DFT results

Q: What does B3LYP-D4/C-PCM with no outer waters give for [Co(CH2N5)(OH)(H2O)3]⁰(aq) (trigonal bipyramidal, quartet, ligand bound by 1 ring N; ligand, in any protonation state: 5-aminotetrazolate)?
A: The bond distance from Co to the endocyclic N atom of the ligand is 2.046 Å, the Co–OH bond length is 1.900 Å, the shortest cobalt–water bond length is 2.082 Å and the longest Co–O(aqua) distance is 2.300 Å.